Calculated properties

* a vacancy of Ta in amorphous Ru50Ta50, mean over sites: DFT-r2SCAN (remark: not checked against measurements; a learned potential made the glass; only 2 sites gave a value; sites were chosen for an easy hop of the host's atom) energy to form the vacancy, with the removed Ta atom placed in bulk Ta 2.92 eV